Q: What does HSE06 on r2SCAN geometries give for an O atom (bonded to 1 In and 2 Ga; 3.96 Å from the defect) at an O vacancy holding one H (charge +1; as H on metal; the missing O was bonded to 1 In, 1 Ga and 1 Zn; nearest metals Zn at 1.8 Å, In at 2.0 Å, Ga at 2.8 Å, Zn at 3.0 Å and Zn at 3.3 Å) in a-InGaZnO$_4$ (low density, 5.24 g/cc) (remark: such values missed their lab check; a learned potential made the glass; the structure isn't a minimum in HSE06)?
A: The ¹⁷O NMR quadrupolar coupling parameter C_Q is 6.15 MHz.